When YRhSi3 (112) [#107] is calculated with r²SCAN, the surface energy σ is 1.30 J/m².

When 4H-Ag (10-10) [#194] is calculated with r²SCAN, the surface energy σ is 0.96 J/m². In experiments on Ag (Fm-3m), the mean surface energy is 1.14 J/m².

We ran r2SCAN+rVV10 on the (10-11) surface of BiCuSe2 [P63mc] (remark: may be polar) and found that its surface energy σ is 0.55 J/m².

When PrFeSi3 (100) [#107] is calculated with r²SCAN, the surface energy σ is 1.18 J/m².